Q: What does optB88-vdW//rev-vdW-DF2 give for SiH3SiHSiH3 adsorbed on Si-terminated tetragonal MoSi2(112) precovered with 3.6 (Cp) per nm² (1.65 nm² cell) (remark: the same calculation in rev-vdW-DF2 missed its lab check on clean surfaces; the layer rearranges into a higher form than its reference, and a lower one may exist; the search may have missed a lower arrangement of the layer)?
A: The formation energy ΔEf with respect to gaseous SiH4 and H2 is 0.15 eV.

Task: estimate the HSE06-D3(BJ)//r2SCAN+rVV10 result for the reaction O-SiH(NMe2)2* + NH3 → O-Si(NH2)(NMe2)2* + H2 (co-reactant's ligand exchange; following O-H* + SiH(NMe2)3 → O-SiH(NMe2)2* + HNMe2; the grafted Si is bonded to one O of the surface) on low-cristobalite SiO2(101) carrying 4.9 single (Q³) SiOH groups per 100 Å² (1.63 nm² cell).
Answer: slab LUMO energy relative to vacuum after the reaction step (any gaseous product removed) -0.76 eV

Q: What does HSE06 on r2SCAN geometries give for an O atom (bonded to 3 In; 2.79 Å from the defect) at two interstitial H from a split H2 (charge 0; as one H on metal and a hydroxyl; the metals nearest to either H are Zn at 1.7 Å, Zn at 2.0 Å, In at 2.5 Å, In at 2.6 Å and In at 2.6 Å) in a-InGaZnO (In:Ga:Zn = 5:1:3) (remark: such values missed their lab check; a learned potential made the glass)?
A: The electric quadrupole coupling constant C_Q of the O-17 nucleus is 5.42 MHz.

Task: estimate the r2SCAN+rVV10 result for the band of the Si-H stretch of SiH bonded to three Si (one mode per cell) beside the reacting site before the step H2O(g) → OH* + H* (at two bonded surface atoms (bare Si and bare Si)) on otherwise H-covered Si(110) (1.3 nm² cell).
Answer: mean length of the bonds involved in the stretch 1.496 Å and Cartesian spring constant between the bonded atoms along the internuclear axis 15.7 eV/Å²

Task: estimate the r2SCAN+rVV10//rev-vdW-DF2 result for CH2NH* dissociating to CH2N* + H* on Al/Cu-terminated η2-CuAl(001) (b < c < a) (remark: not checked against measurements).
Answer: reaction energy at infinite separation of the adsorbed species 0.65 eV

Q: What does r2SCAN give for a platinum dopant on an aluminum site (PtAl) in sapphire (Al2O3) (charge -3, Pt relaxed off the site)?
A: The interatomic distance between Pt and the 4th nearest of the oxygen atoms neighboring it or its starting position is 2.69 Å, the Pt–O bond-stretching force constant (4th closest O atom among the neighbours of Pt and of its original site) is 3.1 eV/Å², the interatomic distance between Pt and the 5th nearest of the oxygen atoms neighboring it or its starting position is 2.94 Å, the Pt–O bond-stretching force constant (5th closest O atom among the neighbours of Pt and of its original site) is 1.3 eV/Å², the interatomic distance between Pt and the 6th nearest of the oxygen atoms neighboring it or its starting position is 2.98 Å and the Pt–O bond-stretching force constant (6th closest O atom among the neighbours of Pt and of its original site) is 0.8 eV/Å².

Q: What does r2SCAN give for a Zn atom (bonded to 4 O; 3.58 Å from the defect) at an O vacancy holding one H (charge +1; as H on metal; the missing O was bonded to 2 In and 2 Zn; nearest metals Zn at 1.9 Å, In at 2.3 Å, Zn at 2.6 Å, In at 2.7 Å and Zn at 3.1 Å) in a-In-Zn-O (cation ratio In:Zn = 1:2) (remark: such values missed their lab check; a learned potential made the glass)?
A: The zinc-67 quadrupolar coupling C_Q is 25.4 MHz and the asymmetry parameter η of the electric field gradient tensor is 0.54.

Q: What does RPBE//rev-vdW-DF2 give for SiH4 adsorbate on Ru(10-15) with a preadsorbed Me-amd density of 2.4 nm⁻² (1.69 nm² cell, Me-amd: N,N'-dimethylacetamidinate) (remark: the same calculation in rev-vdW-DF2 missed its lab check on clean surfaces; an adsorbed state may be short-lived; only a state on top of the layer, and a chemisorbed one may have been missed; it may split as it lands)?
A: The binding energy to the surface (negative if bound) is 0.30 eV.

Q: What does HISS give for an As dangling bond (backed by one Al, one Ga and one In) with added O near the interface of Al2O3 on As-terminated In0.5Ga0.5As(001) (0.8 Å into the In0.5Ga0.5As from interface 2, the lower As-terminated (001) face of In0.5Ga0.5As against Al2O3) (remark: one site in one model; the carrier is trapped on other atoms nearby; the site was built around H, so may be tight; a lower structure may be missing; the passivant also bonds to other atoms; not checked against measurements)?
A: The energy required to remove the O atom to a free neutral atom at fixed defect charge 0 is 6.06 eV.

Task: estimate the transition-state theory with Eckart tunneling on PBE0-D3(BJ)//ωB97X-D3(BJ) result for the gas-phase reaction MoOCl2F2 + HF → MoOClF3 + HCl (remark: the same calculation in ωB97M-V missed its lab check on rates).
Answer: log10(k∞/cm³ molecule⁻¹ s⁻¹) at 100 °C -17.3, log10(k∞/cm³ molecule⁻¹ s⁻¹) at 200 °C -16.4, log10(k∞/cm³ molecule⁻¹ s⁻¹) at 300 °C -15.9 and log10(k∞/cm³ molecule⁻¹ s⁻¹) at 400 °C -15.4

Q: What does r2SCAN on a learned potential's geometries give for an additional He atom in a-Ru50Ta50 (mean over cells) (remark: a learned potential made the glass)?
A: The mean jump distance along the easiest infinite diffusion path is 2.3 Å.

Task: estimate the r2SCAN+rVV10 on r2SCAN geometries result for cleavage through a sheet of V on Mo sites in the (100) plane of Mo in Im-3m (2.52 V per nm² or 1 per 4 primitive cells of the plane, neutral cell, cut between atomic planes 1.58 Å apart) (remark: not checked against measurements; r2SCAN probably overstates the clean faces' magnetism).
Answer: Griffith work of fracture after relaxation (both fracture surfaces together) 7.48 J/m^2